DFT results

harmonic transition-state theory on RPBE//rev-vdW-DF2 predicts that the elementary step CH3N(CH2)CH2C(CH3)(O)O* + * → CH3N(CH2)CH2* + CH3C(O)O* on Cu(111) has a log10(k_f/s⁻¹) at 200 °C of 10.6, a log10(k_f/s⁻¹) at 300 °C of 11.2, a log10(k_f/s⁻¹) at 400 °C of 11.7 and a log10 of the backward rate constant in site⁻¹ s⁻¹ at 300 °C and unit coverages of 1.0.
harmonic transition-state theory on rev-vdW-DF2 predicts that the surface reaction Mo(PF3)4(ad) → Mo(PF3)3(ad) + PF3(ad) on Si-terminated MoSi2(10-11) (hexagonal phase) (remark: this method missed its lab check on barriers) has a log10(k_f/s⁻¹) at 200 °C of 7.0, a log10(k_f/s⁻¹) at 300 °C of 8.0, a log10(k_f/s⁻¹) at 400 °C of 8.7 and a log10 of the backward rate constant in site⁻¹ s⁻¹ at 300 °C and unit coverages of -5.9.
harmonic transition-state theory on r2SCAN+rVV10//rev-vdW-DF2 gives the reaction Ir(EtCp)(cod)* → Ir(cyclo[C(CHCH3)CHCHCHCH])(cod)* + H* on Ir(111) precovered with 1.2 (EtCp) per nm² (1.61 nm² cell, cod: 1,5-cyclooctadiene) (remark: the same calculation in rev-vdW-DF2 missed its lab check on clean surfaces' barriers; the barrier may be too high, as the path starts above the reactants' lowest state; may be too fast, as any rise to the separated fragments isn't counted) a log10(k_f/s⁻¹) at 200 °C of 4.9, a log10(k_f/s⁻¹) at 300 °C of 6.1 and a log10(k_f/s⁻¹) at 400 °C of 7.1.
harmonic transition-state theory on RPBE//rev-vdW-DF2 predicts that the reaction RuCl2(CO)3* + Si(CH3)3* → RuCl(CO)3* + SiCl(CH3)3* on Ru(0001) (remark: an earlier saddle may be higher) has a log10 of the forward rate coefficient in s⁻¹ per surface site at 200 °C, for unit coverages of the reactants of -4.6, a log10 of the forward rate coefficient in s⁻¹ per surface site at 300 °C, for unit coverages of the reactants of -1.6, a log10 of the forward rate coefficient in s⁻¹ per surface site at 400 °C, for unit coverages of the reactants of 0.4 and a log10 of the backward rate constant in site⁻¹ s⁻¹ at 300 °C and unit coverages of -2.3.
harmonic transition-state theory on optB88-vdW//rev-vdW-DF2 predicts that the reaction Ti(CH3)* → Ti* + CH3* on Al-terminated γ-TiAl(110) (remark: the same calculation in rev-vdW-DF2 missed its lab check on barriers) has a log10(k_f/s⁻¹) at 200 °C of 3.3, a log10(k_f/s⁻¹) at 300 °C of 5.1, a log10(k_f/s⁻¹) at 400 °C of 6.4 and a log10 of the backward rate constant in site⁻¹ s⁻¹ at 300 °C and unit coverages of 9.8.
harmonic transition-state theory on RPBE//rev-vdW-DF2 predicts that SiClF(ads) → SiF(ads) + Cl(ads) on Si-terminated NiSi2(111) has a log10(k_f/s⁻¹) at 200 °C of 9.2, a log10(k_f/s⁻¹) at 300 °C of 9.8, a log10(k_f/s⁻¹) at 400 °C of 10.2 and a log10 of the backward rate constant in site⁻¹ s⁻¹ at 300 °C and unit coverages of 9.0.
harmonic transition-state theory on optB88-vdW//rev-vdW-DF2 predicts that the decomposition SiCl₂CH₃* → SiClCH₃* + Cl* over Ni-terminated δ-Ni₂Si(100), indexed with b < a < c (remark: the same calculation in rev-vdW-DF2 missed its lab check on barriers) has a log10(k_f/s⁻¹) at 200 °C of 9.9, a log10(k_f/s⁻¹) at 300 °C of 10.3, a log10(k_f/s⁻¹) at 400 °C of 10.6 and a log10 of the backward rate constant in site⁻¹ s⁻¹ at 300 °C and unit coverages of 9.8.
harmonic transition-state theory on r2SCAN+rVV10//rev-vdW-DF2 predicts that HCOOH(ads) → HCO(ads) + OH(ads) on Cl-covered Rh(111), initial Cl coverage 6.0 atoms nm⁻² (cell cross-section 1.01 nm^2) (remark: the same calculation in rev-vdW-DF2 missed its lab check on clean surfaces' barriers; the barrier may be too high, as the path starts above the reactants' lowest state; the slab's lower magnetic state isn't used) has a log10(k_f/s⁻¹) at 200 °C of 0.1, a log10(k_f/s⁻¹) at 300 °C of 2.2, a log10(k_f/s⁻¹) at 400 °C of 3.7, a log10 of the backward rate constant in site⁻¹ s⁻¹ at 300 °C and unit coverages of 7.1 and a log10 of the probability of reaction per impinging gas molecule at 300 °C, provided the layer does not block it of -6.9.
harmonic transition-state theory on r2SCAN+rVV10//rev-vdW-DF2 predicts that the splitting of an adsorbed H2 molecule into 2 H adatoms on Cl-precovered Mo(110), Cl coverage 5.3 nm⁻² (cell cross-section 1.12 nm^2) (remark: the same calculation in rev-vdW-DF2 missed its lab check on clean surfaces' barriers) has a log10(k_f/s⁻¹) at 200 °C of 13.0, a log10(k_f/s⁻¹) at 300 °C of 13.1, a log10(k_f/s⁻¹) at 400 °C of 13.0, a log10 of the backward rate constant in site⁻¹ s⁻¹ at 300 °C and unit coverages of 3.9 and a log10 of the probability of reaction per impinging gas molecule at 300 °C, provided the layer does not block it of -0.2.
harmonic transition-state theory on rev-vdW-DF2 predicts that dissociation of adsorbed CH3NH into adsorbed CH2NH and an adsorbed H atom on Si-terminated PtSi(011) (axes b < a < c) (remark: this method missed its lab check on barriers) has a log10(k_f/s⁻¹) at 200 °C of 3.9, a log10(k_f/s⁻¹) at 300 °C of 5.3, a log10(k_f/s⁻¹) at 400 °C of 6.2 and a log10 of the backward rate constant in site⁻¹ s⁻¹ at 300 °C and unit coverages of 6.1.
harmonic transition-state theory on r2SCAN+rVV10//rev-vdW-DF2 gives TaF_ads + H_ads -> Ta_ads + HF_ads on Al3Ta(110) (Al-terminated) (remark: the same calculation in rev-vdW-DF2 missed its lab check on barriers; the saddle is only one stage's, and another may be higher; DFT didn't follow the whole path) a log10 of the forward rate coefficient in s⁻¹ per surface site at 200 °C, for unit coverages of the reactants of -11.4, a log10 of the forward rate coefficient in s⁻¹ per surface site at 300 °C, for unit coverages of the reactants of -6.9, a log10 of the forward rate coefficient in s⁻¹ per surface site at 400 °C, for unit coverages of the reactants of -3.8 and a log10 of the backward rate constant in site⁻¹ s⁻¹ at 300 °C and unit coverages of 12.2.
harmonic transition-state theory on RPBE//rev-vdW-DF2 gives the dissociation of Ta(NH)I2* into Ta(NH)I* and I* on N-terminated ε-TaN(10-11) a log10(k_f/s⁻¹) at 200 °C of 6.9, a log10(k_f/s⁻¹) at 300 °C of 7.8, a log10(k_f/s⁻¹) at 400 °C of 8.5 and a log10 of the backward rate constant in site⁻¹ s⁻¹ at 300 °C and unit coverages of 5.7.